{"formula": "ZnO:In (P63mc, [In] = 1.2×10²¹ cm⁻³, 2.78% of Zn sites)", "case": "periodic array of neutral dopants, at the undoped r2SCAN lattice, no spin-orbit coupling", "xc": "LAK on r²SCAN geometries", "remark": "the same calculation in HSE06 missed its lab check", "theoretical band-gap change ΔEg for jellium electron doping of the pure host to the same carrier concentration [eV]": -0.009, "increase in the optical gap ΔEg,opt (undoped host, equal electron density in jellium) [eV]": 1.313, "electron effective mass from the plasma frequency (undoped host in jellium, same n) [m₀]": 0.469, "unscreened plasma frequency of the undoped host with the same number of electrons in a jellium background [eV]": 1.86}
{"formula": "Ge (Fd-3m) doped with 0.781 at.% substitutional In (3.4×10²⁰ cm⁻³)", "case": "periodic array of neutral dopants, at the undoped r2SCAN lattice, no spin-orbit coupling, conduction band edge taken at L", "xc": "TASK on r²SCAN geometries", "remark": "the same calculation in HSE06 missed its lab check; the band edge that is followed isn't the host's outermost in this method", "theoretical hole-induced band gap change in the pristine host (jellium model, equal carrier density) [eV]": 0.004}
{"formula": "Sb-doped 4H-SiC (P6₃mc, 1.56% of C sites substituted, 7.6×10²⁰ cm⁻³)", "case": "periodic array of neutral dopants, site beside 4 Si (hexagonal), at the undoped r2SCAN lattice, site symmetry 3m, no spin-orbit coupling", "xc": "HSE06 on r²SCAN geometries", "remark": "this method missed its lab check; another form is close in energy, and other methods may prefer it", "theoretical band-gap change ΔEg for jellium electron doping of the pure host to the same carrier concentration [eV]": -0.026, "electron effective mass from the plasma frequency (undoped host in jellium, same n) [m₀]": 0.408, "unscreened plasma frequency of the undoped host with the same number of electrons in a jellium background [eV]": 1.60}
{"formula": "zinc-blende SiC (3C, F-43m) with 3.12% Al substitution on the Si sublattice (1.5×10²¹ dopants/cm³)", "case": "periodic array of neutral dopants, at the undoped r2SCAN lattice, no spin-orbit coupling", "xc": "TASK on r²SCAN geometries", "remark": "the same calculation in HSE06 missed its lab check", "theoretical hole-induced band gap change in the pristine host (jellium model, equal carrier density) [eV]": 0.041, "m*_opt (undoped host + jellium, same hole concentration) [m₀]": 0.678, "unscreened Drude plasma frequency of the pure host with equivalent jellium-compensated hole doping [eV]": 1.75}
{"formula": "Ge (Fd-3m) doped with 1.85 at.% substitutional Sb (8.1×10²⁰ cm⁻³)", "case": "periodic array of neutral dopants, at the undoped r2SCAN lattice, no spin-orbit coupling, conduction band edge taken at L", "xc": "r2SCAN", "remark": "the same calculation in HSE06 missed its lab check; the band edge that is followed isn't the host's outermost in this method", "theoretical band-gap change ΔEg for jellium electron doping of the pure host to the same carrier concentration [eV]": -0.008}
{"formula": "2H-WSe2 (P63/mmc) with V on 2% of the W sites (3.2×10²⁰ cm⁻³)", "case": "bulk layered crystal, periodic array of neutral dopants, at the undoped r2SCAN+rVV10 lattice, no spin-orbit coupling", "xc": "TASK on r²SCAN+rVV10 geometries", "remark": "the same calculation in HSE06 missed its lab check", "theoretical hole-induced band gap change in the pristine host (jellium model, equal carrier density) [eV]": 0.002}
{"formula": "InGaZnO4 (R3m) containing 1.4×10²¹ cm⁻³ of Hf_In defects (11.1% of In sites)", "case": "crystal with Ga and Zn in separate layers, periodic array of neutral dopants, at the undoped r2SCAN lattice, site symmetry m, no spin-orbit coupling", "xc": "r2SCAN", "remark": "the same calculation in HSE06 missed its lab check; another form is close in energy, and other methods may prefer it", "theoretical band-gap change ΔEg for jellium electron doping of the pure host to the same carrier concentration [eV]": -0.002, "increase in the optical gap ΔEg,opt (undoped host, equal electron density in jellium) [eV]": 1.355, "electron effective mass from the plasma frequency (undoped host in jellium, same n) [m₀]": 0.465, "unscreened plasma frequency of the undoped host with the same number of electrons in a jellium background [eV]": 2.01}
{"formula": "crystalline Si3Ge (P-4m2) with 7.5×10²⁰ cm⁻³ of Bi impurities at 6.25% Ge-site occupancy", "case": "ordered alloy, periodic array of neutral dopants, at the undoped r2SCAN lattice, no spin-orbit coupling", "xc": "TASK on r²SCAN geometries", "remark": "the same calculation in HSE06 missed its lab check", "theoretical band-gap change ΔEg for jellium electron doping of the pure host to the same carrier concentration [eV]": -0.025}